Compound; Space group; Case; Functional; Theoretical bandgap [eV]
triclinic C₁₆H₈N₂; P1̄, triclinic; at 0.5 gigapascals; DFT-LDA; 1.44